Computed values

Q: What does transition-state theory on rev-vdW-DF2//r²SCAN+rVV10 (no better than guessing on published processes) give for the initial uptake of bis(cyclopentadienyl)dimethylhafnium after the inhibitor bis(dimethylamino)dimethylsilane (100 Pa; a full layer wherever it stays) on bare W(110) versus amorphous Si₃N₄ with 4.3 NH₂ and 4.3 NH per nm² (p_precursor = 10 Pa) (remark: this method missed its lab check on sticking probabilities; first steps on ideal surfaces, not a film's selectivity; one patch of a glass that a learned potential made; the limits are for a further step that takes 1 s or no time; the slab has a lower form; this approach missed its lab check on selectivity; uptake on W(110) is rough)?
A: The lower bound on the base-10 logarithm of the uptake rate on W(110) relative to Si₃N₄ at 150 °C is -20.3, the lower bound on the base-10 logarithm of the uptake rate on W(110) relative to Si₃N₄ at 250 °C is -19.0, the lower bound on the base-10 logarithm of the uptake rate on W(110) relative to Si₃N₄ at 350 °C is -18.1, the log10(uptake rate on W(110) / uptake rate on Si₃N₄) at 150 °C, upper limit is -14.4, the log10(uptake rate on W(110) / uptake rate on Si₃N₄) at 250 °C, upper limit is -11.8 and the log10(uptake rate on W(110) / uptake rate on Si₃N₄) at 350 °C, upper limit is -10.1.